Computed values

When a Li atom occupying a Co lattice site (Li_Co) in hexagonal TiCoSi in P-62m, No. 189 (1 in every 9 substituted) is calculated with TM, the density of states within about 0.4 eV of the Fermi level is 0.671 states/eV per atom.
When a neutral Ga vacancy defect (v_Ga) in tetragonal Pt5GaP in P4/mmm, No. 123 (28-atom host supercell) is calculated with r2SCAN+SOC, the density of states within about 0.4 eV of the Fermi level is 0.420 states/eV per atom.
When a neutral Sn-on-Cu antisite defect (Sn_Cu) (next to 8 Pd and 4 Sn) in monoclinic Pd4Cu3Sn2 in C2/m, No. 12 (36-atom host supercell) is calculated with r2SCAN+D3(BJ)-ATM, the density of states within about 0.4 eV of the Fermi level is 0.340 states/eV per atom.
When a Zr atom occupying a vanadium lattice site (Zr_V) in Cu3Au-type VIr3 (dopant: Zr, 25%) is calculated with HSE06, the density of states within about 0.4 eV of the Fermi level is 0.340 states/eV per atom.
When Au substituting for Cu in ScCoCuSn in F-43m (1 in 8) is calculated with vdW-DF2, the density of states within about 0.4 eV of the Fermi level is 0.841 states/eV per atom.
We ran AM05 on tetragonal Ba2Au6SiGe in P4mm, No. 99 and found that its density of states within about 0.4 eV of the Fermi level is 0.415 states/eV per atom.
When monoclinic Sr2Pt4Si3 in C2, No. 5 is calculated with HSE06 (remark: doubtful: the cell's symmetry or starting geometry may have kept it from a lower structure), the density of states within about 0.4 eV of the Fermi level is 0.435 states/eV per atom.
When La6InGe2 in P-62m is calculated with HSE06, the density of states within about 0.4 eV of the Fermi level is 0.821 states/eV per atom.